Within DFT (r2SCAN), an In atom (bonded to 4 O; to 5 O without the defect; 2.80 Å from the defect) at an O vacancy (charge +2; the missing O was bonded to 3 In and 1 Zn; nearest metals In at 2.2 Å, In at 2.4 Å, In at 2.8 Å, In at 3.3 Å and Zn at 3.5 Å) in InGaZnO4 (amorphous, low density, 5.53 g/cm³) (remark: such values missed their lab check, which had only other elements; a learned potential made the glass; includes a lasting rearrangement of the glass) is found to have a quadrupole coupling C_Q of ¹¹⁵In of -312 MHz and a field-gradient asymmetry η of 0.57.